When Mo4BCP2 [P-3m1] is calculated with SevenNet-0 (machine-learned potential), the C44 is 85.06 GPa, the Poisson's ratio (Voigt–Reuss–Hill average) is 0.399, the longitudinal wave speed c_L in a polycrystal is 6.908 km/s, the polycrystalline transverse sound velocity is 2.829 km/s and the Θ_D (elastic) is 406.9 K.
When a nanosheet of InTe (indium(II) telluride) (on the lattice of InSe) is calculated with PBEsol+D3(BJ), the calculated band-gap energy is 0.99 eV.
When KAlTe2 [Amm2, #38] is calculated with AM05, the calculated band-gap energy is 0.00 eV.
We ran rSCAN on MgCuBiBr [P4/mmm, #123] and found that its density of states within about 0.2 eV of the Fermi energy is 0.536 states/eV per atom and its average Fermi velocity is 4.966 10⁵ m/s.
We ran PET-OMAD-S (machine-learned potential) on TaWCN [Cm, #8] (remark: without LO-TO splitting) and found that its highest Γ-point phonon frequency is 673 cm⁻¹.
When Au3Zn [Pm-3m] is calculated with PET-OMAD-S (machine-learned potential), the longitudinal wave speed c_L in a polycrystal is 3.285 km/s, the polycrystalline transverse sound velocity is 1.178 km/s and the Θ_D (elastic) is 157.7 K.
We ran PBE+D3 on Sn3SSe5 [P3m1, #156] (remark: doubtful: it includes the strain energy of another functional's geometry) and found that its heat of formation is -0.34 eV per atom.
We ran PET-OMat-S+D3(BJ) (machine-learned potential) on 1T-hafnium(IV) sulfide [P-3m1, #164] (-2% biaxial strain in the (0001) plane) and found that its strain energy per atom is 9.937 meV/atom and its average of the two in-plane principal stresses (tension taken as positive) is -3.861 GPa.
When NbNiAl2 [I-4m2, #119] (+2% uniaxial strain along [100], other dimensions held) is calculated with WC, the density of states within about 0.2 eV of the Fermi energy is 0.877 states/eV per atom and the average Fermi velocity is 2.848 10⁵ m/s.
When ordered Ga0.5Al0.5Sb [Ima2, #46] is calculated with LDA, the heat of formation is -0.12 eV per atom.
When ZnTeO4 [F-43m, #216] is calculated with GGA-PBE, the calculated band-gap energy is 1.73 eV.
When LaZnSn [Ima2, #46] is calculated with SevenNet-0 (machine-learned potential) (remark: doubtful: it relaxed to a cell whose proportions differ from the given one's by over 8%), the average volume per atom is 26.9 A^3/atom.